DFT results

[rMS-RPBEl] Cd2Li2Rb2S3Se (C2, no. 5): energy of mixing from RbLiCdS2 and RbLiCdSe2 in the I-4m2 structure = 2.211 meV/atom